Simulation summary

r²SCAN+rVV10 gives rutile NiO<sub>2</sub> (nonmagnetic calculation) a formation enthalpy of -0.8 eV/atom.
r²SCAN predicts that CdGeO3 ilmenite (R-3) has a formation enthalpy of -1.6 eV/atom.
r²SCAN predicts that the silver mercury gallium selenide AgHgGaSe<sub>3</sub> (C222<sub>1</sub>) has a formation enthalpy of -0.4 eV/atom.
r²SCAN predicts that Zn3SnO2N2 (Pm) has a formation enthalpy of -0.8 eV/atom.
r²SCAN predicts that the K-Cd-Pb compound K<sub>2</sub>Cd<sub>3</sub>Pb (P6<sub>3</sub>/mmc) has a formation enthalpy of -0.2 eV/atom.
r²SCAN predicts that ZnEu<sub>2</sub>O<sub>2</sub>Cl<sub>4</sub> (P-4m2) has a formation enthalpy of -2.4 eV/atom.
r²SCAN gives the barium lead mercury fluoride BaPbHgF<sub>6</sub> (P-6) a formation enthalpy of -2.8 eV/atom.
HSE predicts that PbTlO<sub>2</sub>Cl (P2<sub>1</sub>/m) has a formation enthalpy of -0.9 eV/atom.